Simulation summary

PET-OMat-S (machine-learned potential) run on body-centered cubic elemental rhodium finished: energy relative to the face-centred cubic (fcc) structure = 354.5 meV/atom
DFT (LDA) run on xenon [Fmmm, orthorhombic] (remark: doubtful: it includes the strain energy of another functional's geometry) finished: energy relative to the face-centred cubic (fcc) structure = 15.79 meV/atom
DFT (LDA) run on fcc Rn, started as R-3m finished: energy relative to the face-centred cubic (fcc) structure = 0.03 meV/atom, isotropic Poisson ratio (VRH) = 0.289
rVV10 run on krypton [P6₃/mmc, hexagonal] finished: energy relative to the face-centred cubic (fcc) structure = -0.02 meV/atom
RPA@r2SCAN run on hcp Pt [P63/mmc] (remark: doubtful: it includes the strain energy of another functional's geometry) finished: energy relative to the face-centred cubic (fcc) structure = 72.21 meV/atom
DFT (LDA) run on elemental ruthenium [Im3̄m, cubic] (remark: doubtful: it includes the strain energy of another functional's geometry) finished: energy relative to the face-centred cubic (fcc) structure = 564.5 meV/atom